- Ga2NP (space group #156): GGA-PBEsol formation enthalpy -0.26 eV/atom
- hexagonal Ni2Si: GGA-PBEsol formation enthalpy -0.56 eV/atom [expt.: Ni2Si (Pnma): formation enthalpy = -33.6 kcal/mol (298 K)]
- ordered Nb0.5Ta0.5WSe4 (space group #156): r²SCAN (remark: doubtful: it includes the strain energy of another functional's geometry) formation enthalpy -0.75 eV/atom
- TaW4 (space group C2/m): DFT-LDA formation enthalpy -0.08 eV/atom